Simulation summary

With r²SCAN on HSE06 geometries, we obtain for C on the O site neighboring Si on the Hf site in m-hafnium dioxide (charge -1, spin 1/2, on the O site with 4 Hf at a mean 2.20 Å, about C1 symmetry, nucleus: O with 3 Hf at 2.03 to 2.14 Å, 3.06 Å from the atom with the most spin) (remark: this charge is never the stable one; in a test radical the isotropic part was over 25% off the all-electron value) an isotropic hyperfine interaction with the oxygen-17 nucleus of -9.96 MHz and an axial component of the ¹⁷O hyperfine tensor, (A∥ − A_iso)/2 of -4.04 MHz.